Relaxed structures from a DFT study of C on Zn's site in MgZnO2 (Pmc21)

They can include metastable forms and reference structures, such as a clean host or a free molecule. Learned potentials proposed many of the starting structures, and made any amorphous part.

A periodic cell (CMg16O32Zn15, charge +2), relaxed in r2SCAN with forces of up to 0.14 eV/Å left:
64
Lattice="-6.5291 5.614 5.1527 -6.5291 5.614 -5.1527 -6.5291 -5.614 5.1527" pbc="T T T"
Mg -6.454 4.67 -2.587
O -4.897 3.717 -1.962
O -8.108 3.783 -2.025
O -9.762 6.497 -1.96
Mg -6.513 0.942 -0.041
Mg -3.283 0.941 -0.042
Zn -4.897 3.739 0.032
Zn -11.428 3.802 0.027
Zn -8.129 3.766 -0.038
Mg -13.072 6.545 0.03
Mg -9.782 6.545 0.03
Zn -11.426 9.348 -0.039
Mg -13.065 0.977 0.097
Mg -9.792 0.98 0.098
O -8.138 1.872 0.583
O -4.898 1.85 0.602
O -13.07 4.649 0.619
O -9.786 4.649 0.618
O -6.526 4.771 0.553
O -11.427 7.467 0.56
O -13.035 10.333 0.62
O -11.431 1.838 1.088
C -11.431 1.848 2.542
Zn -14.84 1.97 2.515
Zn -8.021 1.968 2.517
Mg -6.54 -0.984 2.556
Mg -3.256 -0.984 2.558
Mg -9.871 -0.94 2.567
Zn -4.899 1.86 2.591
Mg -13.065 4.545 2.574
Mg -9.788 4.546 2.574
Mg -6.52 4.728 2.562
Zn -14.673 7.468 2.578
Zn -11.427 7.461 2.55
O -12.595 1.163 3.016
O -10.263 1.168 3.017
O -11.425 3.227 2.983
O -8.217 -1.83 3.127
O -4.898 3.766 3.124
O -13.037 6.44 3.139
O -9.816 6.441 3.138
O -4.898 -1.867 3.22
O -6.565 0.882 3.192
O -14.726 3.764 3.183
O -8.128 3.764 3.183
O -16.325 6.58 3.28
Zn -8.198 -1.848 5.114
Mg -13.011 1.024 5.103
Mg -9.845 1.026 5.105
Zn -14.736 3.749 5.181
Zn -11.427 3.695 5.23
Zn -8.119 3.75 5.181
O -8.189 -3.742 5.735
O -9.8 -0.841 5.707
O -14.663 1.851 5.719
O -8.191 1.851 5.719
O -13.039 4.669 5.704
O -9.816 4.669 5.706
O -11.429 1.862 5.808
O -16.347 4.721 5.774
Mg -9.806 -0.883 7.716
Zn -14.709 1.855 7.73
Zn -11.428 1.861 7.778
O -13.058 0.963 8.431

A periodic cell (CMg16O32Zn15), relaxed in r2SCAN with forces of up to 0.25 eV/Å left:
64
Lattice="-6.5291 5.614 5.1527 -6.5291 5.614 -5.1527 -6.5291 -5.614 5.1527" pbc="T T T"
Mg -9.779 4.656 -2.557
Mg -6.549 4.675 -2.548
O -8.157 3.678 -2.019
O -4.929 3.726 -1.979
O -9.834 6.549 -2.02
Mg -9.76 0.916 -0.089
Zn -8.136 3.716 -0.057
Mg -9.799 6.615 -0.071
Mg -6.511 0.894 -0.03
Mg -3.287 0.917 0.017
O -11.406 1.837 0.032
Zn -4.926 3.723 0.014
Zn -11.384 3.75 -0.012
Zn -11.44 9.371 -0.004
Mg -13.092 0.945 0.072
O -9.731 4.749 0.493
O -8.153 1.814 0.578
O -4.924 1.841 0.578
O -6.55 4.637 0.638
O -13.044 4.688 0.585
O -11.442 7.476 0.561
O -13.057 10.287 0.635
Mg -9.625 4.757 2.425
Zn -8.101 1.99 2.511
Mg -13.008 4.55 2.529
Zn -11.441 7.463 2.547
Mg -9.859 -1.049 2.562
Mg -6.545 -0.95 2.557
Zn -14.646 1.815 2.598
Zn -4.929 1.852 2.557
O -11.188 3.462 2.562
Mg -6.488 4.688 2.595
Zn -14.618 7.421 2.568
O -4.911 -1.779 3.128
O -16.207 6.426 3.096
O -8.2 -1.805 3.158
O -6.616 0.928 3.158
O -14.645 3.72 3.163
O -4.875 3.736 3.163
O -8.13 3.787 3.17
O -12.995 6.417 3.158
O -9.839 6.521 3.189
O -13.171 0.84 3.284
O -10.154 1.651 3.435
C -10.957 2.681 3.588
Zn -8.14 -1.887 5.149
Mg -6.546 0.94 5.136
Zn -14.689 3.738 5.145
Mg -13.093 0.93 5.212
Zn -8.16 3.752 5.17
Zn -11.431 3.525 5.404
Mg -9.89 1.012 5.473
O -9.797 -0.926 5.683
O -8.159 1.856 5.726
O -13.027 4.644 5.73
O -8.207 -3.746 5.756
O -14.738 1.886 5.774
O -16.32 4.708 5.793
O -9.811 4.655 5.772
O -11.553 1.694 6.147
Mg -9.753 -1.039 7.678
Zn -14.72 1.891 7.749
Zn -11.481 1.827 8.123
O -13.236 0.863 8.415

A periodic cell (CMg16O32Zn15), relaxed in r2SCAN with forces of up to 0.19 eV/Å left:
64
Lattice="-6.5291 5.614 5.1527 -6.5291 5.614 -5.1527 -6.5291 -5.614 5.1527" pbc="T T T"
Mg -9.784 4.685 -2.572
Mg -6.568 4.662 -2.54
O -8.196 3.69 -2.009
O -4.954 3.693 -1.969
O -9.912 6.542 -1.974
Mg -6.498 0.919 -0.05
Mg -9.764 0.966 -0.088
Mg -3.282 0.945 0.007
Zn -4.936 3.715 0.018
Zn -11.397 3.772 -0.03
Zn -8.125 3.786 -0.036
Mg -9.822 6.578 -0.014
Zn -11.438 9.379 0.04
Mg -13.065 0.972 0.117
O -11.391 1.89 0.206
O -8.105 1.868 0.449
O -4.917 1.835 0.598
O -13.051 4.688 0.613
O -9.774 4.71 0.616
O -6.517 4.712 0.633
O -11.475 7.469 0.56
O -13.057 10.301 0.651
Zn -8.195 2.041 2.419
Mg -6.605 -0.91 2.545
Mg -13.118 4.559 2.544
Zn -11.438 7.459 2.537
Mg -9.923 -0.908 2.644
Zn -14.759 1.827 2.586
Zn -4.992 1.872 2.585
Mg -16.314 4.562 2.597
Mg -9.642 4.651 2.563
Mg -6.447 4.755 2.596
Zn -14.635 7.443 2.594
C -10.169 2.027 2.982
O -16.297 6.467 3.049
O -4.941 -1.747 3.108
O -6.691 0.966 3.131
O -13.012 6.405 3.142
O -8.248 -1.788 3.16
O -13.329 0.814 3.239
O -10.895 3.115 3.223
O -14.691 3.714 3.22
O -4.891 3.744 3.207
O -8.017 3.851 3.197
O -9.851 6.484 3.19
O -10.494 0.911 3.557
Zn -8.165 -1.876 5.142
Mg -13.091 0.978 5.124
Mg -6.588 0.953 5.116
Zn -14.746 3.727 5.209
Zn -8.12 3.731 5.158
Zn -11.41 3.654 5.447
Mg -9.926 0.931 5.592
O -8.211 -3.733 5.746
O -8.213 1.842 5.741
O -13.054 4.666 5.701
O -9.791 4.673 5.74
O -9.811 -0.989 5.784
O -14.749 1.868 5.795
O -16.334 4.755 5.825
O -11.563 1.847 6.005
Zn -14.74 1.894 7.769
Zn -11.504 1.898 8.035
O -13.17 0.946 8.431

A periodic cell (CMg40O80Zn39, charge +2), relaxed in r2SCAN with forces of up to 0.12 eV/Å left:
160
Lattice="13.0582 0 0 6.5291 5.614 -10.3053 6.5291 11.228 5.1527" pbc="T T T"
O 8.162 7.446 -9.201
Zn 11.555 7.577 -7.774
Zn 17.83 7.578 -7.773
Mg 13.054 4.649 -7.733
Mg 6.588 4.683 -7.729
Mg 9.732 4.684 -7.73
Mg 16.326 4.65 -7.733
C 8.162 7.461 -7.749
Zn 14.689 7.487 -7.721
Mg 9.802 10.171 -7.73
Mg 19.58 10.173 -7.729
Mg 13.077 10.304 -7.711
Mg 16.303 10.304 -7.712
O 6.997 6.782 -7.271
O 9.33 6.782 -7.271
O 8.162 8.84 -7.319
O 13.031 6.523 -7.109
O 16.351 6.525 -7.11
O 11.445 9.368 -7.115
O 14.69 9.357 -7.127
O 17.937 9.37 -7.115
O 19.616 12.047 -7.137
O 22.823 12.045 -7.136
O 13.055 12.163 -7.11
O 16.321 12.163 -7.11
Zn 14.688 3.738 -5.159
Mg 6.58 6.632 -5.17
Mg 9.739 6.633 -5.169
Mg 19.587 12.191 -5.163
Mg 22.854 12.19 -5.162
Zn 14.687 14.975 -5.152
Zn 21.217 14.973 -5.152
Zn 4.893 3.749 -5.141
Zn 8.159 3.735 -5.133
Zn 11.423 3.75 -5.142
Mg 13.057 6.557 -5.124
Mg 16.322 6.558 -5.124
Zn 11.458 9.37 -5.116
Zn 14.688 9.362 -5.132
Zn 17.923 9.371 -5.116
Mg 13.065 12.2 -5.137
Mg 16.317 12.2 -5.137
Zn 17.95 14.979 -5.144
Zn 24.483 14.979 -5.142
Zn 8.161 9.324 -5.027
O 6.532 4.757 -4.618
O 9.786 4.758 -4.617
O 11.4 7.469 -4.61
O 14.689 7.475 -4.564
O 17.979 7.469 -4.61
O 9.776 10.297 -4.588
O 19.605 10.298 -4.588
O 11.423 13.097 -4.558
O 17.959 13.098 -4.559
O 21.22 13.086 -4.575
O 13.064 4.683 -4.537
O 16.313 4.684 -4.536
O 8.159 7.489 -4.495
O 13.062 10.325 -4.527
O 16.317 10.324 -4.529
O 14.691 13.111 -4.543
O 19.584 15.931 -4.546
O 22.85 15.932 -4.546
O 13.063 15.951 -4.522
O 16.314 15.951 -4.523
Zn 4.886 1.859 -2.556
Zn 8.162 1.87 -2.562
Zn 11.438 1.86 -2.559
Zn 14.689 1.85 -2.592
Mg 13.063 4.641 -2.569
Mg 16.315 4.641 -2.568
Mg 6.531 4.678 -2.619
Mg 9.789 4.68 -2.618
Zn 11.422 7.479 -2.583
Zn 14.686 7.487 -2.565
Zn 17.951 7.479 -2.584
Mg 9.801 10.292 -2.578
Mg 19.578 10.294 -2.579
Zn 11.444 13.136 -2.568
Zn 14.694 13.096 -2.555
Zn 17.941 13.139 -2.568
Zn 21.224 13.104 -2.587
Zn 8.155 7.496 -2.495
Mg 13.062 10.286 -2.548
Mg 16.318 10.286 -2.55
O 4.909 3.757 -2.003
O 8.16 3.769 -2.01
O 11.411 3.757 -2.004
O 6.518 6.531 -1.965
O 9.797 6.533 -1.965
O 13.053 6.515 -1.975
O 16.322 6.516 -1.976
O 8.16 9.4 -1.989
O 11.421 9.362 -2.001
O 14.691 9.363 -1.979
O 17.96 9.362 -2.002
O 9.809 12.17 -1.986
O 13.054 12.165 -1.955
O 16.332 12.165 -1.955
O 19.576 12.172 -1.988
O 14.689 14.987 -1.967
O 21.22 14.988 -1.988
O 11.468 15.053 -1.984
O 17.91 15.054 -1.986
O 14.689 3.717 -1.912
Mg 6.54 0.949 -0.012
Mg 9.784 0.95 -0.011
Zn 4.937 3.771 -0.034
Zn 8.164 3.756 -0.012
Zn 11.394 3.771 -0.035
Zn 14.691 3.804 0.034
Mg 6.531 6.578 0.009
Mg 9.791 6.58 0.01
Mg 13.05 6.562 0.004
Mg 16.332 6.56 0.004
Zn 14.693 9.347 0.013
Zn 8.162 9.389 0.022
Zn 11.42 9.354 0.007
Zn 17.964 9.355 0.005
Mg 9.801 12.189 -0.012
Mg 13.057 12.182 0.02
Mg 16.326 12.182 0.02
Mg 19.583 12.19 -0.014
Mg 3.269 0.973 0.091
Mg 13.055 0.972 0.092
O 4.905 1.877 0.603
O 8.162 1.869 0.6
O 11.421 1.878 0.605
O 3.27 4.66 0.619
O 6.537 4.702 0.622
O 9.791 4.702 0.621
O 13.056 4.663 0.621
O 14.692 7.448 0.582
O 8.161 7.496 0.589
O 11.43 7.468 0.6
O 17.951 7.469 0.598
O 9.802 10.329 0.627
O 13.057 10.302 0.603
O 16.328 10.303 0.604
O 19.581 10.33 0.626
O 11.422 13.1 0.606
O 14.692 13.096 0.602
O 17.962 13.101 0.604
O 21.221 13.083 0.596
Zn 4.873 7.465 2.585
Zn 8.159 7.506 2.584
Zn 11.447 7.463 2.587
Zn 14.692 7.452 2.569
Mg 9.802 10.29 2.606
Mg 13.063 10.256 2.576
Mg 16.318 10.258 2.577
Mg 19.576 10.29 2.606
O 14.69 9.332 3.163
O 8.16 9.39 3.178
O 11.431 9.352 3.175
O 17.948 9.352 3.177
O 13.053 12.137 3.178
O 16.328 12.139 3.178
O 9.768 12.169 3.279
O 19.611 12.169 3.279

A periodic cell (CMg40O80Zn39), relaxed in r2SCAN:
160
Lattice="13.0582 0 0 6.5291 5.614 -10.3053 6.5291 11.228 5.1527" pbc="T T T"
Zn 11.44 7.685 -7.889
Zn 17.897 7.444 -7.751
Mg 19.543 10.211 -7.758
Mg 9.967 10.259 -7.761
Mg 6.474 4.662 -7.734
Mg 9.682 4.694 -7.702
Mg 13.009 4.702 -7.733
Mg 16.293 4.66 -7.71
Zn 14.63 7.503 -7.746
Mg 16.362 10.27 -7.745
Mg 13.185 10.358 -7.731
C 9.455 7.671 -7.354
O 12.928 6.602 -7.178
O 19.335 6.433 -7.101
O 16.208 6.537 -7.142
O 8.729 8.748 -7.065
O 14.747 9.38 -7.138
O 17.966 9.35 -7.128
O 11.605 9.507 -7.096
O 16.359 12.136 -7.12
O 19.639 12.053 -7.12
O 22.842 12.083 -7.1
O 13.107 12.207 -7.117
O 9.142 6.532 -6.822
Zn 4.901 3.759 -5.176
Mg 6.491 6.566 -5.22
Mg 13.005 6.598 -5.198
Mg 16.301 6.58 -5.182
Zn 14.715 9.364 -5.151
Zn 8.121 3.741 -5.148
Zn 11.406 3.749 -5.149
Zn 14.676 3.737 -5.131
Zn 17.947 9.341 -5.141
Zn 11.478 9.374 -5.14
Mg 9.794 12.166 -5.126
Mg 13.085 12.203 -5.14
Mg 16.34 12.192 -5.141
Mg 19.597 12.183 -5.144
Zn 14.714 15.009 -5.14
Zn 17.946 14.984 -5.133
Zn 21.222 14.963 -5.13
Zn 24.481 14.964 -5.126
Zn 8.195 9.287 -4.922
Mg 9.685 6.551 -4.849
O 13.031 4.731 -4.591
O 16.315 4.71 -4.59
O 11.367 7.485 -4.566
O 14.649 7.478 -4.583
O 19.622 10.294 -4.573
O 11.428 13.064 -4.566
O 14.72 13.112 -4.561
O 17.974 13.097 -4.551
O 13.058 15.903 -4.562
O 19.589 15.929 -4.556
O 6.52 4.704 -4.533
O 9.77 4.66 -4.505
O 17.922 7.482 -4.543
O 9.805 10.288 -4.522
O 13.096 10.328 -4.527
O 16.342 10.322 -4.534
O 21.224 13.076 -4.548
O 22.844 15.92 -4.541
O 16.344 15.98 -4.505
O 8.049 7.457 -4.393
Zn 4.922 1.89 -2.599
Zn 8.168 1.874 -2.592
Zn 11.432 1.861 -2.559
Mg 6.533 4.684 -2.577
Mg 13.067 4.668 -2.62
Mg 16.33 4.678 -2.626
Zn 11.448 7.493 -2.56
Zn 14.69 7.481 -2.594
Zn 17.948 7.489 -2.575
Mg 13.08 10.27 -2.564
Mg 16.33 10.28 -2.561
Mg 19.577 10.3 -2.559
Zn 11.422 13.071 -2.566
Zn 14.689 13.095 -2.566
Zn 14.686 1.866 -2.468
Mg 9.799 4.62 -2.529
Mg 9.81 10.28 -2.526
Zn 17.942 13.146 -2.548
Zn 21.206 13.116 -2.547
Zn 8.099 7.482 -2.428
O 4.899 3.776 -2.026
O 8.15 3.751 -1.979
O 11.451 3.759 -1.992
O 14.702 3.801 -2.044
O 9.795 6.525 -1.997
O 13.058 6.53 -1.973
O 16.314 6.538 -1.977
O 8.156 9.396 -1.971
O 11.444 9.364 -1.979
O 14.706 9.357 -1.981
O 17.963 9.375 -1.974
O 9.773 12.147 -1.951
O 13.062 12.13 -1.969
O 16.328 12.153 -1.965
O 19.564 12.169 -1.952
O 11.38 14.934 -2.007
O 14.638 14.964 -1.979
O 21.16 15.001 -1.986
O 17.878 15.056 -1.99
O 6.482 6.526 -1.897
Mg 6.568 0.942 -0.055
Mg 3.302 0.988 -0.059
Zn 4.933 3.787 -0.059
Mg 9.794 0.95 -0.001
Zn 8.176 3.748 0.004
Zn 11.468 3.737 -0.009
Zn 14.747 3.713 -0.038
Mg 13.089 6.547 -0.004
Mg 9.818 6.571 -0.009
Mg 16.333 6.575 -0.013
Zn 11.451 9.349 0.015
Zn 8.165 9.388 0.034
Zn 14.706 9.353 0.009
Zn 17.96 9.358 0.019
Mg 9.788 12.205 0.034
Mg 13.059 12.18 0.004
Mg 16.326 12.186 0.009
Mg 19.592 12.194 0.042
Mg 13.081 0.965 0.057
Mg 6.524 6.589 0.053
O 1.674 1.865 0.327
O 4.969 1.895 0.462
O 8.162 1.868 0.573
O 11.407 1.874 0.561
O 3.298 4.711 0.608
O 6.559 4.715 0.616
O 9.826 4.704 0.588
O 13.117 4.68 0.628
O 8.188 7.486 0.582
O 11.459 7.456 0.59
O 14.703 7.469 0.594
O 17.944 7.48 0.627
O 9.821 10.306 0.588
O 13.073 10.302 0.604
O 16.326 10.313 0.612
O 19.586 10.311 0.627
O 11.438 13.099 0.569
O 14.691 13.084 0.578
O 17.95 13.102 0.589
O 21.215 13.099 0.628
Zn 4.896 7.474 2.616
Zn 8.217 7.514 2.586
Zn 11.469 7.453 2.579
Zn 14.716 7.462 2.575
Mg 6.526 10.262 2.613
Mg 9.829 10.268 2.558
Mg 13.072 10.252 2.574
Mg 16.322 10.266 2.586
O 9.847 12.13 3.119
O 13.077 12.127 3.136
O 11.446 9.331 3.172
O 14.695 9.333 3.174
O 17.942 9.348 3.181
O 8.197 9.387 3.17
O 16.313 12.14 3.176
O 19.561 12.127 3.189

A periodic cell (CMg16O32Zn15, charge +2), relaxed in r2SCAN with forces of up to 0.36 eV/Å left:
64
Lattice="-6.5291 5.614 5.1527 -6.5291 5.614 -5.1527 -6.5291 -5.614 5.1527" pbc="T T T"
Mg -9.766 4.669 -2.562
Mg -6.463 4.687 -2.585
O -4.91 3.731 -1.969
O -8.103 3.804 -2.007
O -9.798 6.528 -1.95
Mg -6.533 0.941 -0.043
Mg -3.308 0.937 -0.049
Mg -9.818 0.987 -0.031
Zn -11.45 3.711 -0.046
Zn -4.92 3.726 0.02
Zn -8.183 3.766 -0.026
Mg -13.064 6.561 0.027
Mg -9.828 6.558 0.03
Zn -11.448 9.391 -0.015
O -11.444 1.867 0.409
O -4.918 1.844 0.607
O -8.161 1.865 0.568
O -13.068 4.676 0.602
O -9.827 4.672 0.598
O -6.55 4.722 0.571
O -11.445 7.508 0.569
O -13.064 10.365 0.627
Zn -14.967 2.017 2.455
Zn -8 1.997 2.478
Mg -13.092 4.554 2.549
Mg -9.797 4.554 2.545
Zn -11.442 7.473 2.548
Mg -9.887 -0.931 2.562
Mg -6.601 -0.945 2.586
Zn -4.932 1.866 2.595
Mg -6.542 4.685 2.563
Zn -14.627 7.501 2.578
O -11.431 3.151 3.037
O -8.255 -1.824 3.144
O -4.92 -1.807 3.071
C -11.423 1.84 3.065
O -4.913 3.762 3.144
O -13.027 6.435 3.146
O -9.859 6.432 3.142
O -16.271 6.559 3.138
O -6.591 0.915 3.199
O -12.542 1.168 3.187
O -10.275 1.185 3.177
O -14.73 3.753 3.178
O -8.163 3.757 3.183
Mg -6.542 -4.625 5.121
Zn -8.176 -1.851 5.124
Zn -14.763 3.757 5.177
Zn -8.127 3.768 5.181
Mg -13.061 1.005 5.316
Mg -9.817 1.001 5.314
Zn -11.444 3.754 5.578
O -8.208 -3.754 5.715
O -9.811 -0.898 5.724
O -14.727 1.874 5.726
O -8.159 1.882 5.73
O -13.1 4.692 5.739
O -9.792 4.696 5.745
O -16.354 4.745 5.773
O -11.438 1.872 5.851
Mg -9.82 -0.917 7.716
Zn -14.781 1.871 7.73
Zn -11.439 1.862 7.894
O -13.134 0.937 8.287

A periodic cell (CMg16O32Zn15, charge +2), relaxed in r2SCAN with forces of up to 0.25 eV/Å left:
64
Lattice="-6.5291 5.614 5.1527 -6.5291 5.614 -5.1527 -6.5291 -5.614 5.1527" pbc="T T T"
Mg -6.427 4.609 -2.633
O -4.855 3.717 -1.975
O -8.094 3.808 -2.033
O -9.787 6.499 -1.969
Mg -3.287 0.924 -0.102
Zn -11.439 3.938 -0.117
Zn -11.409 9.335 -0.056
Mg -6.507 0.966 -0.025
Zn -8.096 3.746 -0.05
Zn -4.848 3.741 0.018
Mg -9.771 6.549 0.01
Mg -9.755 0.963 0.203
O -6.492 4.764 0.506
O -4.865 1.849 0.573
O -8.108 1.897 0.585
O -9.787 4.637 0.563
O -13.068 4.676 0.584
O -11.41 7.463 0.561
O -13.033 10.31 0.589
O -11.581 1.876 1.042
C -11.842 2.07 2.331
Zn -15.038 2.058 2.428
Mg -6.555 -0.965 2.544
Mg -3.221 -0.962 2.529
Mg -9.76 4.524 2.509
Mg -13.147 4.669 2.532
Mg -6.516 4.662 2.509
Zn -11.416 7.47 2.541
Mg -9.774 -0.973 2.57
Zn -8.127 1.836 2.589
Zn -4.924 1.862 2.559
Mg -16.355 4.772 2.61
Zn -14.705 7.49 2.605
O -11.559 3.244 2.853
O -12.596 1.218 2.968
O -8.151 -1.937 3.118
O -4.885 -1.872 3.111
O -9.725 0.889 3.091
O -8.123 3.737 3.145
O -4.887 3.752 3.115
O -9.817 6.407 3.086
O -6.493 0.88 3.183
O -14.731 3.779 3.159
O -13.041 6.497 3.156
O -16.338 6.604 3.362
Mg -9.761 0.959 5.037
Mg -6.611 -4.706 5.13
Zn -8.198 -1.84 5.085
Mg -12.971 1.018 5.108
Zn -8.119 3.711 5.125
Mg -6.536 0.97 5.151
Zn -14.72 3.732 5.159
Zn -11.421 3.704 5.386
O -8.197 -3.753 5.699
O -14.637 1.835 5.668
O -13.045 4.677 5.693
O -9.791 4.672 5.682
O -9.769 -0.882 5.779
O -11.363 1.843 5.758
O -8.166 1.857 5.77
O -16.333 4.675 5.75
Zn -14.696 1.801 7.672
Zn -11.401 1.829 7.743
O -13.039 0.914 8.342

A periodic cell (CMg40O80Zn39), relaxed in r2SCAN:
160
Lattice="13.0582 0 0 6.5291 5.614 -10.3053 6.5291 11.228 5.1527" pbc="T T T"
Mg 9.971 10.39 -7.917
Mg 9.735 4.529 -7.789
Zn 11.492 7.654 -7.793
O 8.409 9.132 -7.773
Mg 19.639 10.183 -7.812
Mg 6.492 4.689 -7.729
Mg 13.046 4.68 -7.711
Mg 16.305 4.661 -7.699
Zn 17.987 7.434 -7.717
Zn 14.675 7.49 -7.724
Mg 16.379 10.242 -7.716
Mg 13.134 10.309 -7.692
O 6.419 6.467 -7.056
O 16.27 6.541 -7.128
O 12.961 6.57 -7.128
O 14.73 9.368 -7.125
O 18.021 9.353 -7.135
O 11.47 9.464 -7.119
O 19.648 12.038 -7.126
O 16.354 12.125 -7.121
O 22.841 12.129 -7.106
O 13.075 12.178 -7.121
O 9.452 7.324 -6.914
C 8.637 8.346 -6.762
Zn 4.896 3.749 -5.174
Mg 16.317 6.585 -5.159
Zn 14.673 14.994 -5.167
Zn 14.69 3.727 -5.101
Zn 8.128 3.754 -5.14
Zn 11.421 3.757 -5.147
Mg 6.495 6.543 -5.147
Mg 13.027 6.595 -5.146
Zn 17.98 9.349 -5.149
Zn 11.41 9.405 -5.118
Zn 14.712 9.37 -5.138
Mg 19.611 12.137 -5.147
Mg 22.829 12.143 -5.127
Mg 13.064 12.206 -5.143
Mg 16.341 12.187 -5.146
Zn 17.973 14.958 -5.144
Zn 21.217 14.959 -5.128
Zn 24.459 14.963 -5.12
Zn 8.14 9.175 -4.957
Mg 9.71 6.65 -4.941
O 9.782 4.735 -4.596
O 13.038 4.723 -4.578
O 16.331 4.712 -4.581
O 11.402 7.51 -4.551
O 14.669 7.488 -4.586
O 13.069 10.327 -4.554
O 11.407 13.062 -4.564
O 14.709 13.107 -4.567
O 17.985 13.073 -4.554
O 13.045 15.908 -4.556
O 6.511 4.67 -4.519
O 17.937 7.488 -4.539
O 9.754 10.279 -4.485
O 16.349 10.318 -4.545
O 19.633 10.271 -4.515
O 21.213 13.077 -4.542
O 16.335 15.943 -4.546
O 19.584 15.927 -4.532
O 22.832 15.922 -4.527
O 8.052 7.32 -4.256
Zn 4.926 1.864 -2.621
Zn 8.161 1.875 -2.572
Zn 11.408 1.867 -2.573
Mg 6.534 4.671 -2.565
Mg 9.795 4.655 -2.587
Mg 13.06 4.67 -2.601
Mg 16.344 4.681 -2.607
Zn 14.688 7.497 -2.599
Zn 17.977 7.502 -2.572
Mg 13.062 10.273 -2.581
Mg 16.333 10.282 -2.573
Zn 11.399 13.078 -2.564
Zn 14.669 13.09 -2.576
Zn 17.972 13.097 -2.556
Zn 11.432 7.496 -2.545
Mg 9.785 10.269 -2.508
Mg 19.594 10.282 -2.527
Zn 21.217 13.106 -2.544
Zn 14.692 1.859 -2.406
Zn 8.114 7.433 -2.338
O 14.705 3.812 -2.076
O 4.91 3.738 -2.025
O 8.167 3.761 -1.982
O 11.425 3.759 -2.015
O 13.063 6.546 -1.992
O 16.322 6.566 -2.026
O 11.438 9.373 -1.974
O 14.698 9.38 -1.995
O 17.956 9.382 -1.966
O 13.054 12.139 -1.98
O 16.319 12.163 -1.979
O 11.404 14.952 -2.009
O 14.654 14.983 -1.983
O 17.917 15.023 -1.999
O 21.19 14.99 -1.963
O 9.831 6.509 -1.934
O 8.153 9.364 -1.934
O 9.774 12.142 -1.931
O 19.582 12.156 -1.927
O 6.455 6.494 -1.848
Mg 3.277 0.955 -0.082
Zn 4.934 3.749 -0.068
Zn 14.744 3.737 -0.056
Mg 16.333 6.636 -0.078
Mg 6.527 0.947 -0.007
Mg 9.781 0.954 0.02
Mg 13.047 0.953 -0.006
Zn 8.182 3.747 0.01
Zn 11.454 3.723 -0.022
Mg 9.83 6.544 0.037
Mg 13.083 6.564 -0.023
Zn 8.161 9.356 0.048
Zn 11.452 9.35 0.017
Zn 14.697 9.372 -0.005
Zn 17.955 9.367 0.019
Mg 13.064 12.184 -0.008
Mg 16.319 12.191 -0.001
O 1.644 1.852 0.113
Mg 6.506 6.553 0.097
Mg 9.778 12.188 0.057
Mg 19.596 12.195 0.067
O 3.333 4.771 0.466
O 4.888 1.864 0.588
O 8.139 1.862 0.597
O 11.408 1.861 0.587
O 9.822 4.674 0.621
O 13.088 4.697 0.554
O 8.179 7.45 0.598
O 11.462 7.464 0.604
O 14.7 7.487 0.582
O 17.938 7.494 0.632
O 9.813 10.286 0.595
O 13.072 10.316 0.613
O 16.32 10.323 0.614
O 19.585 10.301 0.621
O 11.439 13.089 0.555
O 14.692 13.098 0.586
O 17.937 13.11 0.576
O 6.542 4.668 0.651
O 21.217 13.092 0.662
Zn 11.485 7.427 2.589
Zn 4.887 7.505 2.615
Zn 8.201 7.481 2.591
Zn 14.691 7.479 2.57
Mg 9.829 10.23 2.558
Mg 6.52 10.254 2.591
Mg 13.067 10.264 2.583
Mg 16.314 10.278 2.591
O 9.875 12.091 3.101
O 19.521 12.11 3.142
O 11.455 9.314 3.174
O 14.69 9.347 3.179
O 8.178 9.364 3.157
O 17.937 9.367 3.19
O 13.07 12.134 3.183
O 16.302 12.146 3.195

A periodic cell (CMg16O32Zn15), relaxed in r2SCAN with forces of up to 0.30 eV/Å left:
64
Lattice="-6.5291 5.614 5.1527 -6.5291 5.614 -5.1527 -6.5291 -5.614 5.1527" pbc="T T T"
Mg -9.739 4.672 -2.608
Mg -6.373 4.672 -2.568
O -4.837 3.642 -1.962
O -8.07 3.807 -2.024
O -9.572 6.568 -2.032
Mg -3.327 0.872 -0.091
Mg -6.533 0.919 -0.01
Zn -8.135 3.734 -0.042
Zn -4.861 3.71 0.03
Zn -11.499 3.756 0.023
Mg -9.726 6.524 -0.035
Mg -13.044 6.567 -0.004
Zn -11.435 9.335 -0.019
Mg -9.844 0.992 0.37
O -6.51 4.714 0.549
O -11.374 7.441 0.549
O -4.894 1.821 0.577
O -8.115 1.886 0.603
O -9.817 4.617 0.575
O -13.119 4.692 0.582
O -13.055 10.32 0.627
O -11.682 1.906 1.059
Zn -14.578 2.093 2.394
C -12.407 2.124 2.381
Mg -9.858 4.415 2.535
Mg -13.172 4.591 2.547
Mg -6.543 4.653 2.54
Zn -11.419 7.402 2.536
Mg -9.754 -1.021 2.607
Mg -6.517 -0.974 2.576
Zn -7.989 1.847 2.602
Zn -4.744 1.869 2.567
Mg -16.401 4.805 2.649
Zn -14.706 7.472 2.657
O -11.655 3.294 3.018
O -8.118 -1.978 3.117
O -9.444 0.773 3.146
O -4.92 3.755 3.148
O -9.836 6.332 3.093
O -4.858 -1.843 3.21
O -6.346 0.892 3.183
O -12.323 0.97 3.169
O -8.146 3.733 3.18
O -14.829 3.868 3.228
O -13.045 6.455 3.168
O -16.359 6.632 3.451
Mg -9.753 0.957 5.033
Zn -8.236 -1.853 5.095
Mg -12.922 0.97 5.133
Mg -6.61 -4.672 5.153
Zn -11.464 3.638 5.158
Zn -14.741 3.721 5.183
Zn -8.137 3.709 5.178
O -8.273 -3.768 5.575
O -14.606 1.805 5.702
O -13.045 4.645 5.734
O -9.842 4.622 5.697
O -9.811 -0.88 5.804
O -11.334 1.831 5.83
O -8.144 1.845 5.808
O -16.368 4.662 5.801
Zn -14.713 1.754 7.713
Zn -11.395 1.884 7.79
O -13.026 0.896 8.353
